formula	space group	system	functional	remark	result
amorphous In-Ga-Zn-O (In:Ga:Zn = 1:1:2)	-	O atom (bonded to 2 Ga and 1 Zn; 2.60 Å from the defect) at interstitial H (charge +1; as a hydroxyl; nearest metals Ga at 2.5 Å, In at 2.6 Å, In at 2.7 Å, Ga at 2.9 Å and Zn at 3.0 Å)	DFT-r2SCAN	not checked against measurements; a learned potential made the glass; without the cell's charged background, about 0.2 eV higher per unit of positive charge; with the core hole its sign may differ	O 1s XPS binding energy shift (initial-state approximation) referenced to the mean of all O sites in the defect-free film 0.26 eV; initial-state O 1s core-level binding energy shift relative to the same atom in the defect-free structure 0.00 eV
Al2Au	Fm-3m	B interstitial, most stable configuration, B chemical potential from B2H6 (reactant) and H2 (product)	r²SCAN+rVV10 on rescaled r²SCAN geometries	not checked against measurements; the lowest interstitial has a host atom off its site, which may take a high barrier to reach	solution energy without ZPE correction 2.73 eV; heat of solution with the ZPE correction calculated in r2SCAN 2.36 eV
diamond cubic Si	Fd-3m	substitutional Al complexed with substitutional Bi, lowest-energy configuration for each charge state	DFT-r2SCAN	-	lowest eigenvalue of the elastic dipole tensor in charge state 0 (positive for lattice expansion) 11.2 eV; median of the three elastic dipole tensor eigenvalues for the defect with charge 0 (positive when the crystal tends to expand) 12.4 eV; maximum eigenvalue of the elastic dipole tensor P_ij for q = 0 (positive = expansive) 12.4 eV
Mo	Im-3m	kink in the step along [-111] on the (211) surface, unreconstructed, from the vicinal (15 7 10) surface with kinks 8.1 Å apart and terraces 11.6 Å wide, for the Mo atom with 11 neighbours within 3.25 Å	DFT-PBEsol	-	outward relaxation perpendicular to the vicinal surface relative to the bulk-terminated position -0.03 Å; average relative bond-length change Δd/d_bulk -1.2 %; centre of the occupied d band (ε_d − E_F) -2.56 eV